According to ωB97M-V/SMD//B3LYP-D4, the intermediate in the aqueous cleavage of the Si-C bond of Si(OH)3-CH=CH2 (a cluster model of a low-k film, as made or after a plasma) by HF2⁻ (3 further explicit waters, etchant at 1 mol/L, associative path; at this point: adduct) has a WBI of the Si–C bond to the leaving group of 0.75, an IAO net charge q(Si) of the central atom of 1.79 e, an intrinsic atomic orbital (IAO) charge of the departing carbon of -0.59 e and a WBI of the newly formed Si–F bond of 0.44.
At the ωB97M-V/SMD//B3LYP-D4 level, the first transition state in the aqueous cleavage of the Si-C bond of Si(OH)3-C(SiH3)3 (a cluster model of SiC or SiCO) by OH⁻ (3 further explicit waters, etchant at 1 mol/L, associative path; at this point: Si-O forms) shows a WBI of the Si–C bond to the leaving group of 0.68, an IAO net charge q(Si) of the central atom of 1.77 e, an intrinsic atomic orbital (IAO) charge of the departing carbon of -1.44 e and a Wiberg bond index (WBI) for the incipient Si–O bond of 0.23.
According to ωB97M-V/SMD//B3LYP-D4, the second transition state in the aqueous cleavage of the Si-C bond of Si(OH)3-CH=CH2 (a cluster model of a low-k film, as made or after a plasma) by HF (3 further explicit waters, etchant at 1 mol/L, associative path; at this point: Si-C breaks and H transfer) has a WBI of the Si–C bond to the leaving group of 0.42, an IAO net charge q(Si) of the central atom of 1.87 e and an intrinsic atomic orbital (IAO) charge of the departing carbon of -0.64 e.
At the ωB97M-V/SMD//B3LYP-D4 level, the first transition state in the aqueous cleavage of the Si-C bond of Si(OH)3-CH2OH (a cluster model of a low-k film, as made or after a plasma) by F⁻ (3 further explicit waters, etchant at 1 mol/L, associative path; at this point: Si-F forms) shows a WBI of the Si–C bond to the leaving group of 0.74, an IAO net charge q(Si) of the central atom of 1.79 e, an intrinsic atomic orbital (IAO) charge of the departing carbon of -0.48 e and a Wiberg bond index (WBI) for the incipient Si–F bond of 0.23.
At the ωB97M-V/SMD//B3LYP-D4 level, the second transition state in the aqueous cleavage of the Si-C bond of SiF3-CH(SiH3)2 (a cluster model of SiC or SiCO) by acid hydrolysis with H3O⁺ (3 further explicit waters, etchant at 1 mol/L, associative path; at this point: Si-O forms, Si-C breaks and H transfer) shows a WBI of the Si–C bond to the leaving group of 0.51, an IAO net charge q(Si) of the central atom of 1.96 e and an intrinsic atomic orbital (IAO) charge of the departing carbon of -1.24 e.
According to ωB97M-V/SMD//B3LYP-D4, the first transition state in the aqueous cleavage of the Si-C bond of Si(CH2SiH3)2(OH)-CH2SiH3 (a cluster model of SiC or SiCO) by OH⁻ (3 further explicit waters, etchant at 1 mol/L, associative path; at this point: Si-O forms) has a WBI of the Si–C bond to the leaving group of 0.80, an IAO net charge q(Si) of the central atom of 1.53 e, an intrinsic atomic orbital (IAO) charge of the departing carbon of -1.07 e and a Wiberg bond index (WBI) for the incipient Si–O bond of 0.17.
According to ωB97M-V/SMD//B3LYP-D4, the second transition state in the aqueous cleavage of the Si-C bond of Si(OH)3-CH2OH (a cluster model of a low-k film, as made or after a plasma) by OH⁻ (3 further explicit waters, etchant at 1 mol/L, associative path; at this point: Si-C breaks and H transfer) has a WBI of the Si–C bond to the leaving group of 0.19, an IAO net charge q(Si) of the central atom of 1.88 e and an intrinsic atomic orbital (IAO) charge of the departing carbon of -0.61 e.
According to ωB97M-V/SMD//B3LYP-D4, the second transition state in the aqueous cleavage of the Si-C bond of Si(OH)3-CH2SiH3 (a cluster model of SiC or SiCO) by F⁻ (1 further explicit water, etchant at 1 mol/L, associative path; at this point: Si-C breaks and H transfer) has a WBI of the Si–C bond to the leaving group of 0.14, an IAO net charge q(Si) of the central atom of 1.96 e and an intrinsic atomic orbital (IAO) charge of the departing carbon of -1.23 e.
According to ωB97M-V/SMD//B3LYP-D4, the first transition state in the aqueous cleavage of the Si-C bond of Si(OH)3-CH2SiH3 (a cluster model of SiC or SiCO) by OH⁻ (2 further explicit waters, etchant at 1 mol/L, associative path; at this point: Si-O forms) has a WBI of the Si–C bond to the leaving group of 0.74, an IAO net charge q(Si) of the central atom of 1.79 e, an intrinsic atomic orbital (IAO) charge of the departing carbon of -1.12 e and a Wiberg bond index (WBI) for the incipient Si–O bond of 0.22.
According to ωB97M-V/SMD//B3LYP-D4, the first transition state in the aqueous cleavage of the Si-C bond of Si(OH)3-CH2SiH3 (a cluster model of SiC or SiCO) by acid hydrolysis with H3O⁺ (no further explicit waters, etchant at 1 mol/L, direct path with no adduct; at this point: H transfer) has a WBI of the Si–C bond to the leaving group of 0.59, an IAO net charge q(Si) of the central atom of 1.92 e and an intrinsic atomic orbital (IAO) charge of the departing carbon of -1.15 e.
At the ωB97M-V/SMD//B3LYP-D4 level, the first transition state in the aqueous cleavage of the Si-C bond of Si(OH)3-CH2SiH3 (a cluster model of SiC or SiCO) by two HF (3 further explicit waters, etchant at 1 mol/L, its parts already together, associative path; at this point: Si-F forms) shows a WBI of the Si–C bond to the leaving group of 0.77, an IAO net charge q(Si) of the central atom of 1.82 e, an intrinsic atomic orbital (IAO) charge of the departing carbon of -1.12 e and a Wiberg bond index (WBI) for the incipient Si–F bond of 0.20.
According to ωB97M-V/SMD//B3LYP-D4, the second transition state in the aqueous cleavage of the Si-C bond of Si(OSiH3)3-CH3 (a cluster model of a low-k organosilicate) by water (helped by ethylenediamine) (3 further explicit waters, etchant at 1 mol/L, associative path; at this point: Si-C breaks and H transfer) has a WBI of the Si–C bond to the leaving group of 0.23, an IAO net charge q(Si) of the central atom of 1.86 e and an intrinsic atomic orbital (IAO) charge of the departing carbon of -1.01 e.
At the ωB97M-V/SMD//B3LYP-D4 level, the first transition state in the aqueous oxidation of the Si-C bond of Si(OH)3-CH2SiH3 (a cluster model of SiC or SiCO) by HO2⁻ (3 further explicit waters, etchant at 1 mol/L, multistep oxidation; at this point: Si-O forms) shows a WBI of the Si–C bond to the leaving group of 0.75, an IAO net charge q(Si) of the central atom of 1.79 e, an intrinsic atomic orbital (IAO) charge of the departing carbon of -1.12 e and a Wiberg bond index (WBI) for the incipient Si–O bond of 0.20.
At the ωB97M-V/SMD//B3LYP-D4 level, the intermediate in the aqueous cleavage of the Si-C bond of Si(OH)3-CH=CH2 (a cluster model of a low-k film, as made or after a plasma) by HF (3 further explicit waters, etchant at 1 mol/L, associative path; at this point: adduct) shows a WBI of the Si–C bond to the leaving group of 0.72, an IAO net charge q(Si) of the central atom of 1.81 e, an intrinsic atomic orbital (IAO) charge of the departing carbon of -0.60 e and a WBI of the newly formed Si–F bond of 0.45.
According to ωB97M-V/SMD//B3LYP-D4, the first transition state in the aqueous cleavage of the Si-C bond of Si(OH)3-CH2SiH3 (a cluster model of SiC or SiCO) by F⁻ (2 further explicit waters, etchant at 1 mol/L, associative path; at this point: Si-F forms) has a WBI of the Si–C bond to the leaving group of 0.75, an IAO net charge q(Si) of the central atom of 1.82 e, an intrinsic atomic orbital (IAO) charge of the departing carbon of -1.12 e and a Wiberg bond index (WBI) for the incipient Si–F bond of 0.19.
According to ωB97M-V/SMD//B3LYP-D4, the second transition state in the aqueous cleavage of the Si-C bond of SiF3-CH(SiH3)2 (a cluster model of SiC or SiCO) by OH⁻ (3 further explicit waters, etchant at 1 mol/L, associative path; at this point: Si-C breaks) has a WBI of the Si–C bond to the leaving group of 0.08, an IAO net charge q(Si) of the central atom of 2.08 e and an intrinsic atomic orbital (IAO) charge of the departing carbon of -1.38 e.
At the ωB97M-V/SMD//B3LYP-D4 level, the second intermediate in the aqueous cleavage of the Si-C bond of SiF-CH2 at a corner of the cage Si4(CH2)6, whose other corners bear H (a cluster model of SiC) by water (3 further explicit waters, in pure water, associative path; at this point: adduct) shows a WBI of the Si–C bond to the leaving group of 0.65, an IAO net charge q(Si) of the central atom of 1.58 e, an intrinsic atomic orbital (IAO) charge of the departing carbon of -1.11 e and a WBI of the newly formed Si–O bond of 0.61.
At the ωB97M-V/SMD//B3LYP-D4 level, the second transition state in the aqueous cleavage of the Si-C bond of Si(CH3)3-CH3 (a cluster model of a low-k organosilicate) by acid hydrolysis with H3O⁺ (3 further explicit waters, etchant at 1 mol/L, dissociative path; at this point: Si-O forms and H transfer) shows a WBI of the Si–C bond to the leaving group of 0.10, an IAO net charge q(Si) of the central atom of 1.58 e, an intrinsic atomic orbital (IAO) charge of the departing carbon of -0.64 e and a Wiberg bond index (WBI) for the incipient Si–O bond of 0.04.
At the ωB97M-V/SMD//B3LYP-D4 level, the first transition state in the aqueous oxidation of the Si-C bond of Si(OH)3-CH2SiH3 (a cluster model of SiC or SiCO) by H2O2 with F⁻ (3 further explicit waters, etchant at 1 mol/L, its parts already together, multistep oxidation; at this point: Si-O forms and H transfer) shows a WBI of the Si–C bond to the leaving group of 0.77, an IAO net charge q(Si) of the central atom of 1.77 e, an intrinsic atomic orbital (IAO) charge of the departing carbon of -1.12 e and a Wiberg bond index (WBI) for the incipient Si–O bond of 0.29.
According to ωB97M-V/SMD//B3LYP-D4, the first intermediate in the aqueous cleavage of the Si-C bond of Si(OH)3-CH2SiH3 (a cluster model of SiC or SiCO) by HF with H3O⁺ (3 further explicit waters, etchant at 1 mol/L, its parts already together, dissociative path; at this point: with the bond whole) has a WBI of the Si–C bond to the leaving group of 0.40, an IAO net charge q(Si) of the central atom of 1.96 e and an intrinsic atomic orbital (IAO) charge of the departing carbon of -1.03 e.
At the ωB97M-V/SMD//B3LYP-D4 level, the first transition state in the aqueous cleavage of the Si-C bond of SiF3-CH2SiH3 (a cluster model of SiC or SiCO) by water (3 further explicit waters, in pure water, associative path; at this point: Si-O forms) shows a WBI of the Si–C bond to the leaving group of 0.81, an IAO net charge q(Si) of the central atom of 1.96 e, an intrinsic atomic orbital (IAO) charge of the departing carbon of -1.14 e and a Wiberg bond index (WBI) for the incipient Si–O bond of 0.22.
According to ωB97M-V/SMD//B3LYP-D4, the second transition state in the aqueous cleavage of the Si-C bond of SiF3-CH2SiH3 (a cluster model of SiC or SiCO) by OH⁻ (3 further explicit waters, etchant at 1 mol/L, associative path; at this point: Si-O forms, Si-C breaks and H transfer) has a WBI of the Si–C bond to the leaving group of 0.32, an IAO net charge q(Si) of the central atom of 1.94 e, an intrinsic atomic orbital (IAO) charge of the departing carbon of -1.10 e and a Wiberg bond index (WBI) for the incipient Si–O bond of 0.42.
According to ωB97M-V/SMD//B3LYP-D4, the first transition state in the aqueous cleavage of the Si-C bond of SiF3-CH3 (a cluster model of a low-k organosilicate) by F⁻ (3 further explicit waters, etchant at 1 mol/L, associative path; at this point: Si-F forms and Si-O forms) has a WBI of the Si–C bond to the leaving group of 0.79, an IAO net charge q(Si) of the central atom of 1.94 e and an intrinsic atomic orbital (IAO) charge of the departing carbon of -0.94 e.